First-principles data

Calculations on the gas-phase dissociation MoCp(CO)(NO) → Mo(CO)(NO) + Cp with B2GP-PLYP-D3(BJ)//ωB97X-D3(BJ) (remark: not checked against measurements; the double hybrid and the other functionals disagree; a ground state's spin is unsure; spin-contaminated) yield a bond dissociation energy at 0 K of 5.63 eV.
Calculations on MoO₂Cl(OH) → MoO₂Cl + OH (gas phase) with CCSD(T)//ωB97X-D3(BJ) (remark: not checked against measurements; some of this molecule's thresholds have a large triples correction) yield a bond dissociation energy at 0 K of 4.59 eV.
With ωB97M-V//ωB97X-D3(BJ), we obtain for the gas-phase dissociation C6HF5 → C6F5 + H (parent molecule: pentafluorobenzene) (remark: not checked against measurements) a bond dissociation energy at 0 K of 5.10 eV.
Calculations on the gas-phase dissociation SiH2Et → SiHEt + H with ωB97M-V//ωB97X-D3(BJ) (remark: not checked against measurements) yield a bond dissociation energy at 0 K of 2.75 eV.